At the DFT-r2SCAN level, ErYO2Se (P3m1) shows an ab-plane hole mass of 0.53 m_0 and a m_h* (∥ c) of 4.9 m_0.
According to r2SCAN+rVV10, Ba2BiTaS6 (C2/m) has a hole effective mass m_h* at 22° to the [101] axis of 1.1 m_0, a hole mass along the b-axis of 1.2 m_0 and a hole effective mass m_h* at 12° to the [10−1] axis of 1.8 m_0.
According to DFT-r2SCAN, Sr4PbPt4O11 (P-1) has a hole effective mass along [100] of 6.3 m_0 and a hole effective mass at 3° from the normal to the ab plane of 32 m_0.
At the r2SCAN+rVV10 level, CsAcSeS (R3m) shows an ab-plane hole mass of 1.8 m_0 and a m_h* (∥ c) of 31 m_0.
According to r2SCAN+rVV10, Cs2PdH2 (Pnnm) has a hole mass along the b-axis of 2.1 m_0, a hole effective mass along [100] of 6.5 m_0 and a m_h* (∥ c) of 6.7 m_0.
At the DFT-r2SCAN level, KBiO2 (C2/c) shows a m_h* (8° from a*) of 0.67 m_0, a hole mass along the b-axis of 1.9 m_0 and a hole effective mass at 8 degrees from the crystallographic c direction of 4.5 m_0.
At the DFT-r2SCAN level, CsCu2Sc3Se6 (C2/m) shows a hole mass along the b-axis of 0.24 m_0, a hole effective mass at 18 degrees from the crystallographic c direction of 0.80 m_0 and a m_h* (18° from a*) of 2.0 m_0.
According to r2SCAN+rVV10, Hg2CdF8 (P-1) has a hole effective mass m_h* at 3° from [010] of 2.5 m_0 and a hole effective mass at 6° from the normal to the ab plane of 24 m_0.
According to DFT-r2SCAN, CaGe3S4 (Cmcm) has a m_h* (∥ c) of 0.10 m_0, a hole mass along the b-axis of 0.24 m_0 and a hole effective mass along [100] of 0.69 m_0.
According to r2SCAN+rVV10, Cs4Y3UTe8 (R-3m) has an ab-plane hole mass of 5.6 m_0.
At the r2SCAN+rVV10 level, Rb2PbSnSb2 (P3m1) shows an ab-plane hole mass of 0.54 m_0 and a m_h* (∥ c) of 0.18 m_0.
At the DFT-r2SCAN level, Na2Sr3PbO6 (C2/m) shows a hole effective mass at 19° from the normal to the ab plane of 2.4 m_0, a hole mass along the b-axis of 4.4 m_0 and an effective hole mass along a direction 19° from the a axis of 6.0 m_0.